Calculated properties

| Formula | Symmetry | Theory | Remark | Result |
|---|---|---|---|---|
| K3VO4 | I-42m | HSE06+D3(BJ) | - | theoretical minimum vertical band gap 5.256 eV |
| orthorhombic bismuth orthoniobate | Cmmm | rSCAN | doubtful: it includes the strain energy of another functional's geometry | formation energy -2.1 eV atom⁻¹ |